Computed values

Task: estimate the DFT (r2SCAN) result for the (110) surface of MgSO4 in Cmcm (ending in half a plane of Mg over O).
Answer: filled surface states above valence top 0.40 eV, empty surface states below conduction bottom 0.14 eV and tensile surface stress averaged over directions -1.7 N/m

Q: What does r2SCAN+rVV10 give for the LiBH<sub>4</sub>·H<sub>2</sub>O(010) surface in #14 (top layer 2 H, then O)?
A: The filled surface states above valence top is 0.13 eV and the tensile surface stress averaged over directions is 0.1 N/m.

Q: What does DFT (r2SCAN) give for the Ca<sub>4</sub>HfN<sub>4</sub>(2-21) surface in #2 (top layer CaN (out of Ca<sub>4</sub>HfN<sub>4</sub>), then Ca<sub>3</sub>HfN<sub>3</sub> (out of Ca<sub>4</sub>HfN<sub>4</sub>) and Ca<sub>4</sub>HfN<sub>4</sub>)?
A: The filled surface states above valence top is 0.31 eV, the empty surface states below conduction bottom is 1.19 eV and the tensile surface stress averaged over directions is -0.3 N/m.

Task: estimate the DFT (r2SCAN) result for the Na<sub>6</sub>(PO<sub>4</sub>)<sub>2</sub>·H<sub>2</sub>O(001) surface in #15 (top layer O, then Na).
Answer: filled surface states above valence top 0.33 eV, empty surface states below conduction bottom 0.43 eV and tensile surface stress averaged over directions 0.8 N/m

Task: estimate the DFT (r2SCAN) result for the Ba(NH<sub>3</sub>)(BH<sub>4</sub>)<sub>2</sub>(101) surface in #62 (top layer 2 H, then half a plane of H and H).
Answer: filled surface states above valence top 0.48 eV, empty surface states below conduction bottom 0.47 eV and tensile surface stress averaged over directions 0.0 N/m

Q: What does DFT (r2SCAN) give for the (010) surface of Y2MoO6 in C2/c (ending in 2 O over 2 O, 2 O and Y)?
A: The filled surface states above valence top is 0.43 eV and the tensile surface stress averaged over directions is 1.0 N/m.

Q: What does r2SCAN+rVV10 give for the (101) surface of AgMg2AlTe4 in I-42m (ending in half a plane of Ag over Te)?
A: The filled surface states above valence top is 0.33 eV and the tensile surface stress averaged over directions is 0.0 N/m.

Task: estimate the DFT (r2SCAN) result for the Rb<sub>3</sub>NpO<sub>4</sub>(OH)<sub>2</sub>·H<sub>2</sub>O(011) surface in #14 (top layer RbO, then half a plane of H and H).
Answer: filled surface states above valence top 0.16 eV and tensile surface stress averaged over directions 0.1 N/m

Q: What does DFT (r2SCAN) give for the (001) surface of Sr3Sn2O7 in Cmcm (ending in half a plane of O over Sr3Sn2O3)?
A: The filled surface states above valence top is 0.53 eV, the empty surface states below conduction bottom is 0.43 eV and the tensile surface stress averaged over directions is 0.9 N/m.

Q: What does DFT (r2SCAN) give for the GaIrS(110) surface in #31 (top layer GaS, then Ir)?
A: The filled surface states above valence top is 0.21 eV, the empty surface states below conduction bottom is 0.50 eV and the tensile surface stress averaged over directions is 1.3 N/m.

Task: estimate the DFT (r2SCAN) result for the (001) surface of SrNb2O6 in P21/c (ending in 2 O over Sr).
Answer: filled surface states above valence top 0.60 eV and tensile surface stress averaged over directions -1.0 N/m

Task: estimate the r2SCAN+U result for the (121) surface of ScCrO3 in Pnma (ending in O over 2 O, O, O, Sc and Sc).
Answer: filled surface states above valence top 0.56 eV, empty surface states below conduction bottom 0.38 eV and tensile surface stress averaged over directions 1.5 N/m

Q: What does DFT (r2SCAN) give for the BaBe(PO<sub>4</sub>)F(010) surface in #9 (top layer O, then O)?
A: The filled surface states above valence top is 0.86 eV, the empty surface states below conduction bottom is 0.49 eV and the tensile surface stress averaged over directions is 0.4 N/m.

Task: estimate the r2SCAN+U result for the (010) surface of BaCaFeF7 in P2/c (ending in half a plane of F over 2 F).
Answer: filled surface states above valence top 0.30 eV, empty surface states below conduction bottom 0.18 eV and tensile surface stress averaged over directions 0.5 N/m

Task: estimate the DFT (r2SCAN) result for the dolomite CaMg(CO<sub>3</sub>)<sub>2</sub>(01-12) surface (top layer C, then O).
Answer: filled surface states above valence top 0.57 eV and tensile surface stress averaged over directions 0.5 N/m

Q: What does DFT (r2SCAN) give for the (110) surface of rock-salt SrO in Fm-3m (ending in half a plane of SrO over SrO)?
A: The filled surface states above valence top is 0.20 eV, the empty surface states below conduction bottom is 0.73 eV and the tensile surface stress averaged over directions is 0.6 N/m.

Q: What does r2SCAN+rVV10 give for the BaLaAuTe<sub>3</sub>(001) surface in #63 (top layer half a plane of BaAuTe, then Te)?
A: The filled surface states above valence top is 0.26 eV and the tensile surface stress averaged over directions is -0.1 N/m.

Task: estimate the DFT (r2SCAN) result for the Ca<sub>2</sub>AlSbO<sub>6</sub>(10-1) surface in #14 (top layer 2 O, then O).
Answer: filled surface states above valence top 0.76 eV, empty surface states below conduction bottom 1.21 eV and tensile surface stress averaged over directions 2.2 N/m

Task: estimate the r2SCAN+rVV10 result for the ordered Cd<sub>0.5</sub>Zn<sub>0.5</sub>Te(101) surface in #122 (top layer half a plane of Te, then Zn).
Answer: filled surface states above valence top 0.56 eV and tensile surface stress averaged over directions 0.2 N/m

Task: estimate the DFT (r2SCAN) result for the Bi<sub>6</sub>IrO<sub>12</sub>(10-11) surface in #148 (top layer half a plane of BiO, then half a plane of O, half a plane of O, half a plane of BiO and BiO).
Answer: filled surface states above valence top 0.19 eV, empty surface states below conduction bottom 0.20 eV and tensile surface stress averaged over directions 1.2 N/m

Task: estimate the r2SCAN+U result for the (01-12) surface of NiRuF6 in R-3 (ending in half a plane of F over 2 F, NiRu, 2 F, 2 F and 2 F).
Answer: filled surface states above valence top 0.36 eV and tensile surface stress averaged over directions 0.5 N/m

Q: What does DFT (r2SCAN) give for the Zn<sub>2</sub>GaO<sub>2</sub>N(010) surface in #36 (top layer Zn<sub>2</sub>GaO<sub>2</sub>N, then Zn<sub>2</sub>GaO<sub>2</sub>N)?
A: The filled surface states above valence top is 0.33 eV and the tensile surface stress averaged over directions is -1.3 N/m.

Task: estimate the DFT (r2SCAN) result for the RbCrO<sub>3</sub>Cl(001) surface in #14 (top layer O, then RbCrCl).
Answer: filled surface states above valence top 0.11 eV and tensile surface stress averaged over directions 0.2 N/m

Task: estimate the DFT (r2SCAN) result for the scheelite-type ThGeO<sub>4</sub>(001) surface (top layer 2 O, then ThGe).
Answer: filled surface states above valence top 0.34 eV and tensile surface stress averaged over directions 2.1 N/m

Q: What does r2SCAN+rVV10 give for the BaMnSbF(102) surface in #129 (top layer MnF, then Sb)?
A: The filled surface states above valence top is 0.17 eV and the tensile surface stress averaged over directions is 0.3 N/m.

Task: estimate the DFT (r2SCAN) result for the (001) surface of Zn2SnO4 in P4122 (ending in half a plane of Zn over ZnSnO4).
Answer: filled surface states above valence top 0.45 eV and tensile surface stress averaged over directions 0.7 N/m

Task: estimate the r2SCAN+rVV10 result for the (011) surface of UTe4Br5 in P-1 (ending in Br over U).
Answer: filled surface states above valence top 0.12 eV and tensile surface stress averaged over directions 0.0 N/m

Task: estimate the DFT (r2SCAN) result for the cubic LaAlO<sub>3</sub>(100) surface in #221 (top layer half a plane of LaO, then AlO<sub>2</sub>).
Answer: filled surface states above valence top 0.17 eV, empty surface states below conduction bottom 0.81 eV and tensile surface stress averaged over directions 0.5 N/m

Q: What does r2SCAN+U give for the Fe<sub>2</sub>(SeO<sub>4</sub>)<sub>3</sub>(10-1) surface in #14 (top layer 3 O, then O, Se and O)?
A: The filled surface states above valence top is 1.51 eV and the tensile surface stress averaged over directions is 0.4 N/m.

Q: What does r2SCAN+U give for the MnGe(BO<sub>3</sub>)<sub>2</sub>(10-14) surface in #148 (top layer O, then O and B)?
A: The filled surface states above valence top is 0.63 eV, the empty surface states below conduction bottom is 0.37 eV and the tensile surface stress averaged over directions is 2.1 N/m.

Q: What does DFT (r2SCAN) give for the Li<sub>2</sub>NbF<sub>6</sub>(10-11) surface in #162 (top layer F, then F and Li)?
A: The filled surface states above valence top is 0.22 eV and the tensile surface stress averaged over directions is 0.3 N/m.

Q: What does DFT (r2SCAN) give for the cubic spinel ZnGa<sub>2</sub>O<sub>4</sub>(100) surface (top layer half a plane of Zn, then 2 O)?
A: The filled surface states above valence top is 0.49 eV and the tensile surface stress averaged over directions is 0.7 N/m.